Computed values

* AlN in F-43m: PBEsol+D3(BJ) calculated band gap 3.2 eV; vs experiment: band gap = 5.34 eV (zincblende)
* Zn2Mg3S3Se2 in R3m, -2.25% uniaxial strain along [1-100]: DFT (PBEsol) lowest optical phonon at the zone centre (negative if imaginary) 30.35 cm⁻¹, mean electronic relative permittivity 5.272, long-wavelength refractive index (mean over directions) 2.296
* CuAl3 in P21/m: HSE06 hybrid DFT (remark: doubtful: the k-mesh, or the interpolation on it, may be too coarse) density of states within about 0.2 eV of the Fermi level 0.311 states/eV per atom
* Nb2HfCN2 in Immm: PET-OMat-S (machine-learned potential) energy of formation -1.1 eV/atom
* Ca2Ba2SbTe2Cl in I4/mmm: HSE06 hybrid DFT calculated band gap 1.4 eV
* ZrPdSi in P-62m: HSE06 hybrid DFT (remark: doubtful: it includes the strain energy of another functional's geometry) energy of formation -1.1 eV/atom
* MgSrSb in I4/mmm: PBEsol+D3 (remark: without LO-TO splitting) top optical phonon 229 cm-1
* Y3Sc3RhSi2 in P-62m: DFT (PBEsol) lattice constant a 7.392 Å, lattice constant c 4.139 Å, density 4.753 g/cm³, mean distance to the nearest neighbour 2.865 Å
* SnHgLi2SeTe3 in Cm: HSE06 hybrid DFT volume 31 Å³/atom
* InAlN2 in I-42d, -1.5% uniaxial strain along [001]: DFT (PBEsol) volume 13 Å³/atom
* SrPbO3 in R-3: DFT (PBEsol) (remark: without LO-TO splitting) top optical phonon 529 cm-1
* NbTaZr2O8F2 in P2, +2.25% biaxial strain in the (001) plane, other dimensions held: DFT (PBEsol) energy relative to the unstrained cell 15.29 meV/atom, mean in-plane stress, positive in tension 7.758 GPa